Computed values

Ru2Si (space group Pnma), off-center N on the Si site; RPBE (remark: not checked against measurements); ΔE_f relative to the most stable N site (Ru-rich limit set by E_f = 0 for a native defect): 0.08 eV; ΔE_f relative to the most stable N site (Si-rich limit set by E_f = 0 for a native defect): 1.38 eV; formation energy above that of the most favorable N site, for chemical potentials at the middle of their allowed range: 0.73 eV
Al5Mo (space group R-3c), complex of a molybdenum vacancy defect and a nitrogen interstitial (Vac_{Mo}–N_{i}); DFT (PBEsol) (remark: not checked against measurements; probably only metastable against splitting into two defects); ΔE_f relative to the most stable N site (Al-rich limit set by E_f = 0 for a native defect): 0.63 eV; ΔE_f relative to the most stable N site (Mo-rich limit set by E_f = 0 for a native defect): 3.20 eV; formation energy above that of the most favorable N site, for chemical potentials at the middle of their allowed range: 1.91 eV
Al2Ti (space group Cmmm), complex of an aluminum vacancy defect and a nitrogen interstitial (Vac_{Al}–N_{i}), vacancy on the 4j Al site, with the a axis shorter than b; r2SCAN meta-GGA (remark: not checked against measurements); ΔE_f relative to the most stable N site (Al-rich limit set by E_f = 0 for a native defect): 1.69 eV; ΔE_f relative to the most stable N site (Ti-rich limit set by E_f = 0 for a native defect): 0.92 eV; formation energy above that of the most favorable N site, for chemical potentials at the middle of their allowed range: 1.31 eV
Cu2Al3 (space group P-3m1), off-center N on the Cu site; RPBE (remark: not checked against measurements; a lower pair with a displaced host atom isn't counted); ΔE_f relative to the most stable N site (Cu-rich limit set by E_f = 0 for a native defect): 0.06 eV